Compound  System  Functional  Remark  Result
amorphous Ga-Zn oxide (Ga:Zn = 5:1)  O atom (neighbours Ga at 1.91 Å (which has 4 O), Ga at 1.92 Å (4 O), Ga at 1.95 Å (5 O); 1.63 Å from the defect) at an O vacancy (charge +2; the missing O was bonded to 2 Ga and 1 Zn; nearest metals Ga at 1.8 Å, Zn at 2.4 Å, Ga at 2.5 Å, Ga at 3.2 Å and Ga at 3.5 Å)  LAK on r2SCAN geometries  such values missed their lab check; a learned potential made the glass  C_Q(¹⁷O) 5.60 MHz; quadrupole asymmetry parameter η 0.10
amorphous phase of In-Ga-Zn-O with 3:1:1 cation stoichiometry  O atom (bonded to 2 In and 1 Ga; 3.82 Å from the defect) at interstitial H (charge -1; as H on metal; nearest metals Zn at 1.6 Å, In at 1.9 Å, In at 3.0 Å, In at 3.4 Å and In at 3.5 Å)  r2SCAN  such values missed their lab check; a learned potential made the glass; usually not the lowest form at this charge  C_Q(¹⁷O) 4.75 MHz; quadrupole asymmetry parameter η 0.14
a-Ga-Zn-O (cation ratio Ga:Zn = 1:5)  O atom (bonded to 4 Zn; 2.58 Å from the defect) at interstitial H (charge -1; as a hydroxyl; nearest metals Zn at 2.4 Å, Zn at 2.5 Å, Zn at 2.6 Å, Zn at 2.6 Å and Zn at 2.8 Å)  HSE06 on r2SCAN geometries  such values missed their lab check; a learned potential made the glass; it may ionize in a larger cell; metals trap two of the electrons, and in HSE06 such forms are almost never as stable as charge +1; includes a lasting rearrangement of the glass  C_Q(¹⁷O) 1.64 MHz
amorphous phase of In-Ga-Zn-O with 2:3:1 cation stoichiometry  O atom (bonded to 1 In and 2 Ga at 1.83 to 2.12 Å), defect-free, quenched sample 7  r2SCAN  such values missed their lab check; a learned potential made the glass  C_Q(¹⁷O) 5.38 MHz; quadrupole asymmetry parameter η 0.52
amorphous phase of In-Ga-Zn-O with 2:1:3 cation stoichiometry  O atom (bonded to 1 In and 2 Ga; 3.46 Å from the defect) at an O vacancy (charge +2; the missing O was bonded to 2 In and 1 Zn; nearest metals In at 2.3 Å, In at 2.5 Å, Zn at 2.8 Å, Ga at 2.9 Å and Ga at 3.0 Å)  r2SCAN  such values missed their lab check; a learned potential made the glass  C_Q(¹⁷O) 4.76 MHz; quadrupole asymmetry parameter η 0.07
InGaZnO$_4$ with an amorphous structure  O atom (bonded to 1 In, 1 Ga and 2 Zn; to 1 In, 1 Ga and 1 Zn without the defect; 3.24 Å from the defect) at an O vacancy with one H 2.1 Å away (charge -1; as H on metal; the missing O was bonded to 1 Ga and 2 Zn; the metals nearest to the vacant site are Zn at 1.4 Å, Ga at 1.6 Å, Zn at 2.8 Å, Zn at 3.4 Å and Zn at 3.6 Å)  r2SCAN  such values missed their lab check; a learned potential made the glass; metals trap two of the electrons, and in HSE06 such forms are almost never as stable as charge +1  C_Q(¹⁷O) -2.51 MHz; quadrupole asymmetry parameter η 0.52
a-Ga-Zn-O (cation ratio Ga:Zn = 2:1)  O atom (bonded to 2 Ga and 1 Zn; 3.46 Å from the defect) at an O vacancy (charge +2; the missing O was bonded to 3 Ga; nearest metals Ga at 2.3 Å, Ga at 2.4 Å, Ga at 2.7 Å, Zn at 2.9 Å and Ga at 3.1 Å)  HSE06 on r2SCAN geometries  such values missed their lab check; a learned potential made the glass; includes a lasting rearrangement of the glass  C_Q(¹⁷O) -6.75 MHz
a-Ga-Zn-O (cation ratio Ga:Zn = 1:2)  O atom (bonded to 3 Ga and 1 Zn; 3.48 Å from the defect) at interstitial H (charge +1; as a hydroxyl; nearest metals Zn at 2.3 Å, Zn at 2.4 Å, Ga at 2.5 Å, Zn at 2.8 Å and Zn at 3.0 Å)  LAK on r2SCAN geometries  such values missed their lab check; a learned potential made the glass  C_Q(¹⁷O) 2.24 MHz
amorphous phase of In-Ga-Zn-O with 5:1:3 cation stoichiometry  O atom (bonded to 2 In and 1 Ga; 3.52 Å from the defect) at two interstitial H from a split H2 (charge 0; as one H on metal and a hydroxyl; the metals nearest to either H are Zn at 1.7 Å, Zn at 2.0 Å, In at 2.5 Å, In at 2.6 Å and In at 2.6 Å)  LAK on r2SCAN geometries  such values missed their lab check; a learned potential made the glass  C_Q(¹⁷O) 3.92 MHz
amorphous phase of In-Ga-Zn-O with 1:4:1 cation stoichiometry  O atom (bonded to 3 Ga at 1.85 to 1.98 Å), defect-free, quenched sample 8  r2SCAN  such values missed their lab check; a learned potential made the glass  C_Q(¹⁷O) 6.05 MHz; quadrupole asymmetry parameter η 0.35
a-In-Zn-O (cation ratio In:Zn = 2:1)  O atom (bonded to 1 In and 2 Zn; 3.54 Å from the defect) at interstitial H (charge -1; as a hydroxyl; nearest metals In at 2.2 Å, In at 2.5 Å, Zn at 2.5 Å, In at 2.9 Å and Zn at 3.2 Å)  r2SCAN  such values missed their lab check; a learned potential made the glass; it may ionize in a larger cell; metals trap two of the electrons, and in HSE06 such forms are almost never as stable as charge +1  C_Q(¹⁷O) 2.45 MHz; quadrupole asymmetry parameter η 0.34
amorphous phase of In-Ga-Zn-O with 3:2:1 cation stoichiometry  O atom (bonded to 2 In and 2 Ga at 1.84 to 2.23 Å), defect-free, quenched sample 6  r2SCAN  such values missed their lab check; a learned potential made the glass  C_Q(¹⁷O) 2.21 MHz; quadrupole asymmetry parameter η 0.73
amorphous In-Zn oxide (In:Zn = 1:2)  O atom (bonded to 1 In and 3 Zn; 3.98 Å from the defect) at interstitial H (charge -1; as H on metal; nearest metals Zn at 1.7 Å, Zn at 1.8 Å, In at 2.9 Å, Zn at 3.0 Å and Zn at 3.2 Å)  HSE06 on r2SCAN geometries  such values missed their lab check; a learned potential made the glass; usually not the lowest form at this charge; the sign means little, as η is near 1  C_Q(¹⁷O) -1.45 MHz
a-In-Ga-O (cation ratio In:Ga = 1:1)  O atom (bonded to 2 In and 2 Ga at 1.89 to 2.22 Å), defect-free, quenched sample 7  r2SCAN  such values missed their lab check; a learned potential made the glass  C_Q(¹⁷O) -1.76 MHz; quadrupole asymmetry parameter η 0.72
Ga$_2$O$_3$ with an amorphous structure  O atom (bonded to 3 Ga at 1.83 to 1.89 Å), defect-free, quenched sample 5  r2SCAN  such values missed their lab check; a learned potential made the glass  C_Q(¹⁷O) 4.29 MHz; quadrupole asymmetry parameter η 0.16
a-In-Ga-O (cation ratio In:Ga = 2:1)  O atom (neighbours Ga at 1.92 Å (which has 6 O), In at 2.19 Å (5 O), In at 2.22 Å (6 O), In at 2.27 Å (6 O); 3.49 Å from the defect) at an O vacancy holding one H (charge +1; as H on metal; the missing O was bonded to 2 In and 2 Ga; nearest metals In at 1.9 Å, Ga at 2.0 Å, In at 2.1 Å, Ga at 2.9 Å and Ga at 3.6 Å)  LAK on r2SCAN geometries  such values missed their lab check; a learned potential made the glass; includes a lasting rearrangement of the glass  C_Q(¹⁷O) -1.31 MHz; quadrupole asymmetry parameter η 0.76